DFT results

the gas-phase dissociative electron attachment e⁻ + HCOCl → CHCl + O⁻ by B2GP-PLYP-D3(BJ)//ωB97X-D3(BJ) (remark: not checked against measurements; a ground state's spin is unsure) -> thermochemical onset at 0 K 6.38 eV
elementary step CH3C(C)C* + * → CH3CC* + C* on Ru(0001) by rev-vdW-DF2 -> C–C separation in the transition state of the bond undergoing scission 2.05 angstrom, magnitude of the imaginary vibrational wavenumber at the saddle point, slab kept rigid 372 cm-1, net Bader charge on the adsorbate in the activated complex -0.98 e, ZPE correction to the forward barrier -0.06 eV
orthorhombic Ti3B4 (titanium boride) [Immm, orthorhombic] by r²SCAN + Boltzmann transport (remark: this method missed its lab check) -> phonon-limited electron mean free path at 295 K along the a axis, calculated as ρλ divided by the phonon-limited resistivity 10.4 nm, λ_b at 295 K, electron mean free path from (ρλ)_b/ρ_ph,b 11.7 nm, phonon-limited electron mean free path at 295 K along the c axis, calculated as ρλ divided by the phonon-limited resistivity 11.4 nm, electron mean free path along [100], weighted by contribution to the current, at 295 K 11.9 nm, current-weighted electron MFP along b at 295 K 12.8 nm, electron mean free path along [001], weighted by contribution to the current, at 295 K 12.2 nm
the reaction Ni(Cp)* + H* → Ni* + CpH* on Ni/Si-terminated NiSi(111) by harmonic transition-state theory on r²SCAN+rVV10//rev-vdW-DF2 (remark: the same calculation in rev-vdW-DF2 missed its lab check on barriers; the saddle is only one stage's, and another may be higher; DFT didn't follow the whole path) -> lg(k_f/s⁻¹) at 200 °C, site-normalised, unit coverages -4.1, lg(k_f/s⁻¹) at 300 °C, site-normalised, unit coverages -1.0, lg(k_f/s⁻¹) at 400 °C, site-normalised, unit coverages 1.2, base-10 logarithm of the per-site reverse rate constant in s⁻¹ at 300 °C and unit coverages 2.3
C-substituted GaAs (F-43m, As-site dopant fraction 6.25%, dopant concentration 1.4×10²¹ cm⁻³), periodic neutral impurities, r2SCAN lattice of the undoped host, spin-orbit coupling neglected by HSE06 on r²SCAN geometries (remark: not checked against measurements) -> doped-to-undoped band velocity ratio at the Fermi surface, corrected for supercell band folding 0.97, spectral weight retained by the unfolded band at E_F 92 %, C band character at E_F 2.2 %, site-projected band weight at the Fermi surface (replaced atom, before doping) 4.4 %
clean Ge-terminated Si(001)-(2×1), reaction P2(g) → P2* (adsorption of a growth species), 2.36 nm² simulation cell by HSE06-D3(BJ)//r²SCAN+rVV10 (remark: not checked against measurements) -> reaction energy for adsorption (negative if exothermic) -2.61 eV
a-InGaZnO4 obtained at a quenching rate of 3 K ps⁻¹, Zn atom (neighbours O at 2.03, 2.06, 2.10, 2.13 and 2.22 Å; H at 1.83 Å; nearest metal Ga at 2.86 Å; 1.83 Å from the defect) at interstitial H (charge 0; as H on metal; nearest metals Zn at 1.7 Å, Zn at 1.8 Å, Ga at 2.9 Å, Zn at 3.4 Å and Zn at 3.5 Å) by DFT (r2SCAN) (remark: a learned potential made the glass; the isotropic part lacks core polarization; this form is never the stable one in HSE06) -> A_iso(⁶⁷Zn) -34.6 MHz, ⁶⁷Zn HFC tensor principal value of least magnitude -19.0 MHz, intermediate-magnitude principal value of the ⁶⁷Zn hyperfine tensor -40.2 MHz, largest-magnitude ⁶⁷Zn A-tensor principal component -44.6 MHz
low-cristobalite SiO2(101) carrying 4.9 single silanol (≡Si–OH) sites per nm², etch step (*O)SiF3 + CH2F2(g) → *OCH2F + SiF4(g) (CH2F2 breaking the last Si-O back bond; once the site has reacted with 2 HF), lateral cell size: 1.63 nm² by transition-state theory on HSE06-D3(BJ)//r²SCAN+rVV10 with a CCSD(T) cluster correction (remark: r2SCAN+rVV10 missed its lab check on barriers) -> log10 of the elementary-step rate per free surface site in s⁻¹ from the gas at p = 1 Torr and T = 25 °C -40.6, log10 of the elementary-step rate per free surface site in s⁻¹ from the gas at p = 1 Torr and T = 250 °C -23.2, log10 of the elementary-step rate per free surface site in s⁻¹ from the gas at p = 1 Torr and T = 600 °C -13.7, log10 of the rate constant in s⁻¹ for passage from the adsorbed state through the TS at 25 °C -34.8, log10 of the rate constant in s⁻¹ for passage from the adsorbed state through the TS at 250 °C -15.6, log10 of the rate constant in s⁻¹ for passage from the adsorbed state through the TS at 600 °C -5.2
SiCl2 on clean monoclinic HfO2(-111), non-dissociative adsorption, θ = 0.76 nm⁻² by r²SCAN+rVV10 (remark: not checked against measurements; a bond of the surface opens) -> adsorption energy (negative if bound) -1.36 eV
Au on Ti(0001) in pseudomorphic registry by r²SCAN+rVV10 (remark: this method missed its lab check on wetting; the slab's magnetism may be an artefact) -> formation energy per atom of monolayer 1 relative to the unstrained bulk metal (negative = wetting) -0.81 eV, layer-resolved formation energy per atom, ML 2, relative to unstrained bulk metal -0.07 eV, layer-resolved formation energy per atom, ML 3, relative to unstrained bulk metal 0.10 eV, difference in surface energy between the 1 ML-covered and clean substrate, film atoms referenced to the bulk metal -1.74 J m⁻², binding energy per atom of the first monolayer relative to free atoms (positive = bound) 4.62 eV, energy per film atom to move the first monolayer from on top of the substrate to just below its top layer 0.60 eV
Cu2O(100) with 5.6 bridging OH per 100 Å² (model for the native oxide on copper), reaction O-H* + Ti(NMe2)4 → O-Ti(NMe2)3* + HNMe2 (Ti(NMe2)4 = tetrakis(dimethylamido)titanium), supercell area 1.43 nm², p_gas = 10 Pa by transition-state theory on r²SCAN+rVV10 (remark: this method missed its lab check on sticking probabilities) -> log10 of net reaction events per site per second at 150 °C, disregarding competing reactions 4.2, log10 of net reaction events per site per second at 250 °C, disregarding competing reactions 4.2, log10 of net reaction events per site per second at 350 °C, disregarding competing reactions 3.6, log10 of net reaction events per site per second at 450 °C, disregarding competing reactions 2.6
NH2N* dissociation to NH2* + N* at the (111) surface of rhodium by r²SCAN+rVV10//rev-vdW-DF2 (remark: the same calculation in rev-vdW-DF2 missed its lab check; the slab's lower magnetic state isn't used) -> forward barrier E_a,fwd, referenced to the adsorbed reactant 0.82 eV